Calculated properties

With r²SCAN, we obtain for Pt5Rh2 (C2/m, monoclinic) (-1% uniaxial strain along [100]) a density of electronic states g(E) within roughly 0.2 eV on either side of the Fermi level of 1.773 states/eV per atom, a strain energy of 0.976 meV per atom and a σ (uniaxial, tension positive) of -2.230 GPa.